DFT results

We ran PBE on Cd substituting for Fe in NaFeO2 (space group C2/m) (1 in 8) and found that its net spin magnetic moment per cell is 6 Bohr magnetons and its max. atomic spin moment ms is 3.632 Bohr magnetons. When a neutral Cd monovacancy in spinel CdGa2O4 (calculated in a cell of 28 atoms) is calculated with PBEsol, the net spin magnetic moment per cell is 2 Bohr magnetons and the max. atomic spin moment ms is 0.402 Bohr magnetons. We ran r2SCAN on P substituting for S (next to 1 Ca and 3 Cd) in CdHgCa2S4 (space group P3m1) (25% P) (remark: doubtful: the moment doesn't fit the electron count, so bands are partly filled on this k-mesh) and found that its net spin magnetic moment per cell is 0.669 Bohr magnetons and its max. atomic spin moment ms is 0.369 Bohr magnetons. We ran PBE on a neutral C vacancy (site 2 of 2) in graphite (C) (space group P63/mmc) (36-atom cell) and found that its net spin magnetic moment per cell is 2 Bohr magnetons and its max. atomic spin moment ms is 0.523 Bohr magnetons. When Si at the N position (site 1 of 2) in AsPN2F4 (space group Cm, monoclinic) (substitution level 1/6) is calculated with PBE+D3(BJ), the net spin magnetic moment per cell is 1.002 Bohr magnetons and the max. atomic spin moment ms is 0.241 Bohr magnetons. When Fe at the W position (next to 6 S) in a sheet of W2MoS4Se2 (doped with 16.7% iron) is calculated with AM05, the net spin magnetic moment per cell is 1.937 Bohr magnetons and the max. atomic spin moment ms is 1.195 Bohr magnetons. We ran LDA on S at the Cl position in CaCl2 (space group R-3m, rhombohedral) (substitution level 1/32) and found that its net spin magnetic moment per cell is 0.999 Bohr magnetons and its max. atomic spin moment ms is 0.423 Bohr magnetons. When Zn at the Ga position in beta-InGaO3 (substitution level 1/6) is calculated with r2SCAN, the net spin magnetic moment per cell is 1 Bohr magnetons and the max. atomic spin moment ms is 0.225 Bohr magnetons.